bare (010) face of beta-Ga2O3, C atom (in C4H10Ga; bonded to 3 H and C; 2.4 Å above the adsorbate-free surface's top heavy atom) of reacted GaEt3 (split into C4H10Ga (on O) and C2H5 (on Ga)), coverage 0.73 per nm²
functional: r2SCAN on r2SCAN+rVV10 geometries
remark: the surface is metastable, as it has a lower form; other products may be lower
Bader charge of C (ground state): 0.05 e
Bader charge of C (with the core hole, counting its charge): -1.08 e
adsorbate's gain of Bader electrons with the core hole (which overstates the charge transfer): 0.12